Computed values

Sc on Si's site next to interstitial O in 4H-SiC (P63mc) (4H polytype, charge +1, spin 1, on the quasi-cubic site of Si, about C1 symmetry, nucleus: Si with 4 C at 1.85 to 1.88 Å, 3.76 Å from the atom with the most spin) was studied in HSE06 hybrid DFT (remark: the ground state is unsure), where its net spin on the atom (in its Voronoi cell) equals -0.001 electrons, its net s spin on the atom (in its PAW sphere) equals -0.003 electrons, its net p spin on the atom (in its PAW sphere) equals -0.005 electrons and its net d spin on the atom (in its PAW sphere) equals 0.007 electrons.
Within HSE06 hybrid DFT, N on O's site with added H near the interface of amorphous HfO2 on amorphous In3GaZn2O8 (0.5 Å into the amorphous In3GaZn2O8 from interface 1) (remark: one site in one model; the passivant doesn't stay bonded at the defect; this method missed its lab check) is found to have an isotropic N-14 hyperfine coupling of the atom with the most spin (charge state +3) of 27.5 MHz.
The P_N–Mn_Ga pair in wurtzite GaN (charge +1, spin 3/2, about Cs symmetry, nucleus: Ga with 3 N at 1.92 to 1.93 Å and 1 P at 2.25 Å, 3.72 Å from the atom with the most spin, mean of 2 alike) was studied in r²SCAN on HSE06 geometries (remark: the isotropic part lacks core polarization; in a test radical the isotropic part was over 25% off the all-electron value), where its isotropic ⁶⁹Ga hyperfine coupling a equals 15.3 MHz and its axial ⁶⁹Ga hyperfine coupling b (A∥ = a + 2b) equals 1.96 MHz.
Within r²SCAN-D4/SMD//B3LYP-D4, H3O⁺-assisted cleavage of the Si–O bond by H3PO4 in water for the Si(OSiH3)3-OH cluster model of SiO2 (3 more waters included explicitly, 1 mol dm⁻³ etchant with its components already associated, proceeds associatively) (remark: this method missed its lab check) is found to have a Gibbs energy of the reactant complex relative to the separated reactants (25 °C) of 28.1 kJ/mol, a Gibbs energy of the first transition state relative to the separated reactants (Si-O forms and H transfer, 25 °C) of 67.8 kJ/mol, a Gibbs energy of the intermediate relative to the separated reactants (adduct, 25 °C) of 67.3 kJ/mol and a Gibbs energy of the product complex relative to the separated reactants (25 °C) of 16.9 kJ/mol.
Within r2SCAN meta-GGA, the F-O pair (both atoms off-center substitutionals on Ni sites) in NiAl (Pm-3m) (CsCl type structure, 108-site supercell, 2.57 Å apart, on lattice sites 2.86 Å apart, sharing no host neighbours, F beside 4 Al, O beside 4 Al and 1 Ni) (remark: not checked against measurements; may include binding to the vacancies beside the guests; the interaction reaches far, so further shells and periodic images may matter) is found to have a binding energy (positive if they attract) of 1.189 eV.
An O atom (bonded to 2 In and 1 Ga at 1.77 to 2.11 Å) in a-In-Ga-O (cation ratio In:Ga = 2:1) (undefected host, quenched structure no. 4) was studied in r²SCAN with semicore states (remark: such values missed their lab check; a learned potential made the glass; the sign means little, as η is near 1), where its quadrupole coupling C_Q of ¹⁷O equals 5.03 MHz.
Within r²SCAN ΔSCF on r²SCAN+rVV10 geometries, a surface O atom (bonded to 2 Ga, and to Al of the adsorbate; 0.2 Å below the adsorbate-free surface's top heavy atom; one of 2 alike) beside reacted AlMe2(OiPr) (split into C4H10AlO (on Ga and O) and CH3 (on Ga)) on clean (010) surface of β-Ga2O3 (coverage = 0.73/nm2) (remark: its lab check passed, but had no case like this; the surface is metastable, as it has a lower form; other products may be lower) is found to have a core-level O 1s binding energy (from the vacuum level of the adsorbate-free surface, calibrated to one measured line) of 536.24 eV, a core-level O 1s binding-energy shift (relative to the substrate's own line) of -0.10 eV, an initial-state part of the O 1s shift (relative to the substrate's own line) of -0.37 eV and a final-state (screening) part of the O 1s shift (relative to the substrate's own line) of 0.27 eV.
The band of the Si-O stretch of OH bonded to Si (mixed with the bend of OH bonded to Si; motion of the slab's own bonds; 5 modes per cell) at the reacting site before the step O-H* + BCl3 → O-BCl2* + HCl on α-cristobalite SiO2(101) with 4.9 single silanols per nm² (1.6 nm² cell) was studied in DFT (PBEsol) (remark: not checked against measurements; rough, from few k-points), where its infrared intensity (per cell, summed over both in-plane directions) equals 610 km/mol.
Within PW6B95-D3(BJ)//ωB97X-D3(BJ), the gas-phase protolysis TaF5 + CH3CH2OH → Ta(CH3CH2O)F4 + HF (remark: the same calculation in ωB97M-V missed its lab check on transition metals' reaction enthalpies) is found to have a reaction enthalpy at 298 K of 1.1 kJ/mol.
An O atom (bonded to 1 In and 2 Ga; 3.58 Å from the defect) at an O vacancy holding two H (charge +2; as one H on metal and a hydroxyl; the missing O was bonded to 1 In, 1 Ga and 2 Zn; nearest metals Zn at 1.9 Å, Zn at 2.0 Å, Ga at 2.2 Å, In at 2.4 Å and Ga at 3.5 Å) in amorphous mixed oxide of indium, gallium and zinc in the atomic proportions 1:4:1 was studied in r2SCAN meta-GGA (remark: not checked against measurements; a learned potential made the glass; the structure isn't a minimum in HSE06; without the cell's charged background, about 0.2 eV higher per unit of positive charge; with the core hole its sign may differ), where its initial-state O 1s binding-energy shift (relative to its element's mean in the defect-free film) equals -0.16 eV and its initial-state O 1s binding-energy shift (relative to the same atom without the defect) equals -0.28 eV.
the gas-phase dissociation LaEt2(NH2)⁺ → LaEt2⁺ + NH2 was studied in ωB97M-V//ωB97X-D3(BJ) (remark: not checked against measurements), where its dissociation energy at 0 K equals 2.18 eV.
Within harmonic transition-state theory on RPBE//rev-vdW-DF2, the CH3NHCCH* → CH3NCCH* + H* step on the (101) face of Al/Cu-terminated θ-CuAl2 (remark: the surface itself rearranges) is found to have a log10 of the forward rate constant in s⁻¹ (200 °C) of -2.1, a log10 of the forward rate constant in s⁻¹ (300 °C) of 0.5, a log10 of the forward rate constant in s⁻¹ (400 °C) of 2.3, a log10 of the backward rate constant in s⁻¹ (300 °C, per site at unit coverages) of 4.9 and a log10 of the reaction probability per collision from the gas (300 °C) of -2.4.
diffusion of chlorine in bulk copper was studied in RPBE+D4 (remark: the same calculation in r2SCAN missed its lab check), where its activation energy including any defect formation equals 2.05 eV.
Within PBEsol on rescaled r²SCAN geometries, Cl_i migration in TiAlN2 (I41/amd) (in its equilibrium configuration Cl kicks out a host N atom and occupies its site) (remark: not checked against measurements; the small cell strains the interstitial, raising its energy; the small cell strains the saddle, raising its energy; a lower path may have been missed; by separate channels that join only at a higher energy) is found to have a migration barrier for diffusion within the (001) plane (without zero-point energy) of 3.60 eV and a migration barrier for diffusion within the (001) plane (with zero-point energy from r2SCAN) of 3.59 eV.
gaseous SbH(tBu)2 (name: bis(tert-butyl)hydridoantimony) was studied in B2GP-PLYP-D3(BJ)//ωB97X-D3(BJ) (remark: not checked against measurements; the ion is at best metastable), where its adiabatic electron affinity equals -0.42 eV and its anion vertical detachment energy equals 0.50 eV.
the aqueous equilibrium [Cu(H2O)4]⁺ + C10H8N2 ⇌ [Cu(C10H8N2)(H2O)2]⁺ + 2 H2O (ligand, in any protonation state: 2,2′-bipyridine) was studied in ωB97M-V/SMD//B3LYP-D4 with no outer waters (remark: this method missed its lab check; the method's mean absolute error on like measurements is 9.3 log units), where its log10 of the binding constant at 25 °C equals 10.1 and its standard Gibbs energy of reaction at 25 °C equals -57.6 kJ/mol.
substitutional Y on the Nb site in amorphous Ni60Nb40 (site-averaged) was studied in PBEsol on r²SCAN geometries (remark: not checked against measurements; a learned potential made the glass; only 2 sites gave a value), where its substitution energy (against bulk Y and bulk Nb) equals 0.27 eV.
Within r²SCAN+rVV10//rev-vdW-DF2, Si3H8* → SiH3SiH2* + SiH3* on silicon-terminated tetragonal MoSi2(112) with 14.5 preadsorbed F/nm² (A = 1.24 nm²) (remark: not checked against measurements; the surface itself rearranges; the layer rearranges into a lower form than its reference; the layer rearranges into a higher form than its reference, and a lower one may exist; an adsorbed state may be short-lived; the layer has a lower arrangement that the search missed; may include a further rebuilding of the surface) is found to have a reaction energy (each species adsorbed separately) of 0.54 eV.
Within PBE0-D3(BJ)//ωB97X-D3(BJ), the reactant complex of the gas-phase ligand exchange PtH(CH3)(cod) + AlH3 → PtH2(cod) + AlH2(CH3) (singlet; cod: 1,5-cyclooctadiene) (remark: not checked against measurements) is found to have an enthalpy at 298 K relative to the separated reactants of -117.3 kJ/mol.
The reaction Si-O + NH3 → Si-NH2 + H-O of one molecule with one Si-O bond in amorphous TiSi2O6 (mean over 3 typical bonds) was studied in rev-vdW-DF2 on r²SCAN+rVV10 geometries (remark: the same calculation in r2SCAN+rVV10 missed its lab check on reaction energies; a learned potential made the glass; the search is unsure in glasses with a metal; at some sites the attacked bond doesn't fully break; at some sites it includes a lasting rearrangement of the glass), where its reaction energy (from the free gas and the empty glass, negative if favourable) equals 0.70 eV.
The point defect B_Hf in monoclinic HfO2 (P21/c) (orientationally averaged, +3 charge state, B displaced on relaxation into an interstitial–vacancy-like pair, without phonon–carrier scattering) was studied in HSE06 (partly with r²SCAN force constants) + T-matrix and Boltzmann transport (remark: the same calculation in r2SCAN missed its lab check on dopants that give free carriers; the defect's scattering is probably a little low; the host's anharmonic force constants fit less well than usual), where its threshold defect concentration (lowering the lattice thermal conductivity at 300 K by 10%) equals 2e+19 cm⁻³ and its threshold defect concentration (lowering the lattice thermal conductivity at 300 K by 50%) equals 2.9e+20 cm⁻³.
Within TASK on r²SCAN geometries, bulk InSb (F-43m) in which 1.56% of the antimony sites are occupied by germanium (impurity density 2.3×10²⁰ cm⁻³) (periodically arranged neutral impurities, cell dimensions from r2SCAN+rVV10 for the undoped crystal, no spin-orbit interaction) (remark: not checked against measurements) is found to have a shift of the valence band edge on doping (aligned at the host's cores) of 0.033 eV, a spectral weight kept by the valence band edge of 99 %, a share of the valence band edge on Ge of 1.6 %, a shift of the conduction band edge on doping (aligned at the host's cores) of 0.014 eV, a spectral weight kept by the conduction band edge of 100 % and a share of the conduction band edge on Ge of 0.9 %.
Within transition-state theory on RPBE with PBEsol's prefactor, a single Fe adatom at a close-packed step of V(110) (remark: the same calculation in r2SCAN+rVV10 missed its lab check on barriers; the adatom is metastable, as it's lower once it enters or rearranges the surface; functionals disagree on its spin; the prefactor is assumed, and may be tenfold off) is found to have a rate per path of descending the step by exchange (25 °C) of 1.5e+09 s⁻¹, a rate per path of descending the step by exchange (100 °C) of 7.2e+09 s⁻¹, a rate per path of descending the step by exchange (250 °C) of 4.2e+10 s⁻¹ and a rate per path of descending the step by exchange (400 °C) of 1.1e+11 s⁻¹.
Within ωB97M-V/SMD//B3LYP-D4, Si-O bond cleavage of the Si(CH2Cl)(CH3)2-OSiH3 cluster for a silylated oxide or low-k film, via acid hydrolysis by H3O⁺ in water (1 M etchant, +3 explicit H2O, direct reaction, no adduct formed) (remark: this method missed its lab check; probably too high, as the hydronium must stay beside the bond) is found to have an electronic energy of the reactant complex relative to the separated reactants of -31.4 kJ/mol, an electronic energy of the transition state relative to the separated reactants (Si-O forms, Si-O breaks and H transfer) of 50.8 kJ/mol and an electronic energy of the product complex relative to the separated reactants of -9.7 kJ/mol.